Within DFT (PBEsol), CaRuRhC2 (space group I-4m2) is found to have a C33 of 142.3 GPa, a C44 of 13.81 GPa and a VRH Poisson's ratio of 0.313. Within HSE03, Zr2SeS (space group Pc) (remark: doubtful) is found to have a 193 nm refractive index of 2.515 and an extinction coefficient κ (λ = 193 nm) of 1.836. In2Ru2LaB (space group P4/mmm) was studied in DFT (PBEsol), where its mean atomic volume equals 18.3 Å3/atom. Within WC, Pt4SeS3 (space group Pm-3m) (remark: doubtful: it includes the strain energy of another functional's geometry) is found to have an energy of mixing ΔE_mix (reference states: PtS and PtSe, both in space group Fm-3m) of 28.19 meV/atom. The (010) facet of Au2Ag2AsF (space group Fdd2) (10.7-Å-thick slab) was studied in DFT (PBEsol), where its average nearest-neighbor distance equals 2.392 Å, its slab thickness d between the centres of the outermost atoms equals 9.225 Å and its shortest interatomic distance d_min equals 2.263 Å. Within DFT (PBEsol), the (110) facet of Mo3VTa2 (space group P4/mmm) (8.9-Å-thick slab) is found to have a work function Φ of 4.65 eV. Within SG4, the (010) facet of ZnHgSe2 (space group Cm) (6.2-Å-thick slab) is found to have an E_vac − E_CBM of 4.16 eV. A Ni dopant on an Ag site (Ni_Ag) in AgCsO (space group I4/mmm) (1 in every 12 substituted) was studied in DFT (PBEsol), where its substitution energy equals -0.11 eV. The (100) facet of Ca4GeS5 (space group I4) (17.7-Å-thick slab) was studied in hybrid DFT (HSE06), where its IP equals 4.73 eV. A neutral W-on-Y antisite in YWN3 (space group R3c) (40-atom cell) was studied in DFT (PBEsol), where its computed largest eigenvalue gap in the neighborhood of the Fermi level equals 0.662 eV and its computed gap between the highest occupied and lowest unoccupied levels equals 0.000 eV. HgTl2SiTe4 (space group I-42m) was studied in hybrid DFT (HSE06) (remark: doubtful: it includes the strain energy of another functional's geometry), where its heat of formation equals -0.26 eV/atom. Within MS-PBEl, the (110) facet of L21 InAu2Gd (4.9-Å-thick slab) (remark: doubtful) is found to have a spin polarisation of the electronic states near the Fermi level of -2.98 %. The (100) surface of Cd2STe (space group Pmn21) (13.1 Å film) was studied in hybrid DFT (HSE06), where its surface formation energy equals 0.26 J/m². Pd substituting for Pt (site 1 of 2) in D022 VPt3 (space group I4/mmm) (1 in 24) was studied in hybrid DFT (HSE06), where its substitution energy equals 0.17 eV. Sn6As2Se3S (space group P-1) was studied in DFT (r2SCAN), where its unit-cell parameter a equals 4.145 Å, its b equals 8.322 Å and its c equals 9.324 Å. A Sb dopant on a S site (Sb_S) (site 2 of 4) in VRbP2S7 (space group C2) (1 in every 28 substituted) was studied in DFT (PBEsol), where its net spin magnetic moment per cell equals 7 μB and its highest spin magnetic moment among all atomic sites equals 1.661 μB.